trigonal PtHfSSe3 [P3m1, No. 156] by rVV10 -> G_VRH 24.09 GPa, isotropic Young's modulus in the Voigt–Reuss–Hill (VRH) scheme 60.25 GPa, c11 129.1 GPa, c12 34.31 GPa, c13 17.53 GPa